Computed values

Task: estimate the TASK result for an O vacancy near the interface of amorphous ZrO2 on amorphous Al2O3 (0.6 Å into the amorphous ZrO2 from interface 1) (remark: one site in one model; shallow levels aren't counted; a lower structure may be missing).
Answer: lowest-formation-energy charge state with the Fermi level at the valence band edge of amorphous ZrO2 2 e and charge state of lowest formation energy at the conduction band minimum of amorphous ZrO2 0.00 e